Calculated properties

The reaction P=O + NH3 → P(NH2)-OH of one molecule with one P=O bond in borophosphosilicate glass (BPSG) with 3 B and 2 P atoms per 14 Si atoms (Si<sub>28</sub>B<sub>6</sub>P<sub>4</sub>O<sub>75</sub> cell) (at one 1.45 Å bond picked for a low transition state, with the attacked P bonded to O at 1.45, O at 1.56, O at 1.57 and O at 1.58 Å, and the double bond's O to P at 1.45 Å, the 1st of 2 such, in the product) was studied in r2SCAN+rVV10 (remark: the glass is a bond-switching model), where its distance from the attacked P to the double bond's O equals 1.59 Å, its distance from the attacked P to the molecule's N equals 1.72 Å, its distance from the molecule's N to the transferred H equals 2.12 Å and its distance from the double bond's O to the transferred H equals 0.98 Å.
The reaction P=O + H2O → P(OH)-OH of one molecule with one P=O bond in glassy phosphosilicate network of composition Si<sub>32</sub>P<sub>4</sub>O<sub>74</sub> with 0.125 P atoms per Si (at one 1.45 Å bond picked for a low transition state and for a low product, with the attacked P bonded to 4 O, and the double bond's O to 1 P, in the product) was studied in r2SCAN+rVV10 (remark: the glass is a bond-switching model), where its distance from the attacked P to the double bond's O equals 1.57 Å, its distance from the attacked P to the molecule's O equals 1.65 Å, its distance from the molecule's O to the transferred H equals 3.27 Å and its distance from the double bond's O to the transferred H equals 0.98 Å.